Simulation summary

Si0.5Ge0.5(100)-(2×1), with one H on each dimer atom, then modified (added HF: 0.8 per nm²), recoil ejection of SiHF from the surface, kick along the outward normal to the group SiHF as a whole, which has 2 Si-Si bonds to the surface and whose Si lies 1.47 Å below the highest atom, 1.22 nm² cell at 0 K, one trajectory after a recoil of 7.019 eV
functional: r²SCAN molecular dynamics
max. SiHF restoring force: 3.57 eV/Å
upward displacement of the SiHF at maximum restoring force: 1.02 Å
angle between the SiHF velocity and the surface normal at the moment of escape: 17 °
in-plane translational energy of SiHF on leaving the surface: 0.04 eV
internal (rotational + vibrational) kinetic energy of the ejected SiHF as it comes clear: 0.55 eV
kinetic energy in the slab upon escape of the SiHF species: 0.90 eV